First-principles data

| formula | symmetry | case | theory | remark | result |
|---|---|---|---|---|---|
| BaCeN2 (barium cerium nitride) | No. 194 | - | r²SCAN | - | magnetic moment 0.00 μB per atom |
| BeGeN2 | No. 33 | - | r²SCAN+U | - | share of the heat-carrying phonons' scattering that is by four-phonon collisions at 300 K by the Boltzmann equation in r2SCAN+U 1.0 % |
| Sc4AsS3 | No. 166 | - | r²SCAN | - | formation energy -1.99 eV per atom |
| Tl2Nb3Cl9 (thallium niobium chloride) | No. 12 | - | a photodiode's simulation (drift-diffusion, with HSE06's gap and AMSET on r²SCAN's bands) | - | photodiode bandwidth 0.03 GHz; bandwidth-efficiency product 0.03 GHz; saturation current density 1.5 A/cm²; quantum efficiency at 355 nm 100 % |
| Zr3SnC (zirconium tin carbide) | No. 221 | - | r²SCAN | - | volume 19.0 Å³ per atom |
| Sc5S6 | C2/m | - | r²SCAN, from the optical spectrum | - | plasma energy of the free electrons 4.22 eV |
| Sr4TiN4 | P-1 | - | strained cells' levels (r²SCAN, without spin-orbit coupling) | - | holes' deformation potential 2.6 eV |
| CsNbOBr4 | C2 | - | G₀W₀@r²SCAN | - | electrons' onset of fast impact ionisation by G0W0 8.73 eV; lifetime of electrons 15 eV above the conduction bottom by G0W0 1.59 fs; calculated band gap by G0W0, as the ionisation rates use it 3.94 eV |
| SmPt3H3 (samarium platinum hydride) | No. 194 | - | HSE06+D3 | - | volume 11.2 Å³ per atom |
| Ba2ZnTeO6 | No. 12 | - | r²SCAN | - | electron mass in the lightest direction 0.35 mₑ; electron mass in the heaviest direction 0.61 mₑ; electrons' distance to the next band at their edge 1.87 eV; electrons' least distance to the next band, among the states near their edge 1.75 eV; distance from the electrons' edge to the other spin's 0.00 eV; hole mass in the lightest direction 1.61 mₑ |
| ErIrGe (erbium iridium germanide) | No. 62 | (2 0 1) surface plane | r²SCAN | perhaps lowered by a distortion | surface energy 1.40 J/m² |
| Al2Sn4O10(O2) | No. 2 | - | r²SCAN+rVV10 | - | shear modulus 33 GPa; Young's modulus 86 GPa |
| CaZrTi2O7 (calcium zirconium titanium oxide) | No. 2 | - | Boltzmann equation in r²SCAN | - | share of the lattice thermal conductivity that is tunnelling between modes at 300 K by the Boltzmann equation in r2SCAN 45.56 %; ratio of the best direction's lattice thermal conductivity to the worst's at 300 K by the Boltzmann equation in r2SCAN 1.28; lattice thermal conductivity in its worst direction at 300 K by the Boltzmann equation in r2SCAN 2.16 W/(m K); mean width of the phonons, as a share of their frequency, at 300 K by the Boltzmann equation in r2SCAN 4.79 % |
| Zr3N2 (zirconium nitride) | No. 71 | - | r²SCAN | - | volume 14.7 Å³ per atom |
| V6FeGe (vanadium iron germanide) | No. 200 | - | r²SCAN | - | largest atomic moment 1.79 μB; magnetisation 0.00 T; size of the spin polarisation at Fermi level 0.00 %; lead of parallel spins over the best other order -12 meV per magnetic atom |
| CaPb3Se4 (calcium lead selenide) | No. 65 | - | r²SCAN+rVV10 | - | magnetic moment 0.00 μB per atom |